* SrCuGa (P4/nmm), using the SrRhGa cell parameters: DFT-PBEsol theoretical band gap 0.0 eV
* WCu2Ni (Pmmm): PET-OMat-S (machine-learned potential) formation energy 0.3 eV/atom
* SOCl2 (P21/m), at 2 GPa: r2SCAN+D3(BJ) volume 21 Å³/atom
* Sr3NF3 (Pm-3m): hybrid DFT (HSE06) theoretical smallest direct gap 2.141 eV
* AgNi2AlO4 (I-42m): HSE03 volume 12 Å³/atom
* IrPdCuGa (F-43m): DFT (LDA) volume 13 Å³/atom
* HfTi2Re (Immm): LAK (remark: doubtful: it includes the strain energy of another functional's geometry) formation energy -0.3 eV/atom
* Y5Ge2O12 (C2/m): DFT (r2SCAN) density of states within about 0.4 eV of the Fermi level 0.643 states/eV per atom
* B2 PdIn, uniaxially strained by +1.6% along [110]: DFT (r2SCAN) volume 18 Å³/atom
* WOF3 (Cmcm), under biaxial strain of +2.4% in the (100) plane, other dimensions fixed: DFT (LDA) density of states within about 0.2 eV of the Fermi level 0.875 states/eV per atom
* Li2TlAsO4 (I-42m): MVS hole mass (harmonic mean over directions) 1.166 m_e
* MgCd3HgTe5 (R3m): DFT (r2SCAN) (remark: without LO-TO splitting) highest zone-center phonon 261 cm-1
* LiHSe (Cc), +1.6% uniaxial strain along [001]: MN15 theoretical band gap 5.0 eV
* Si5C (P3m1), at 2 GPa: GFN1-xTB (tight binding) density of states within about 0.2 eV of the Fermi level 0.047 states/eV per atom
* YAsV2O8 (I-4m2): r2SCAN+D3(BJ)-ATM theoretical smallest direct gap 3.146 eV
* lutetium orthoaluminate (R3c): DFT (r2SCAN) lowest optical phonon at the zone centre (negative if imaginary) 105.6 cm⁻¹